With r2SCAN meta-GGA, we obtain for an O atom (bonded to 2 In, 1 Ga and 1 Zn; 3.30 Å from the defect) at an O vacancy (charge +2; the missing O was bonded to 2 Ga and 1 Zn; nearest metals Ga at 2.3 Å, Zn at 2.4 Å, Ga at 2.4 Å, Ga at 3.1 Å and In at 3.5 Å) in InGaZnO4 in the amorphous phase (remark: not checked against measurements; a learned potential made the glass; without the cell's charged background, about 0.2 eV higher per unit of positive charge; with the core hole its sign may differ) an initial-state O 1s binding-energy shift (relative to its element's mean in the defect-free film) of 0.22 eV and an initial-state O 1s binding-energy shift (relative to the same atom without the defect) of 0.20 eV.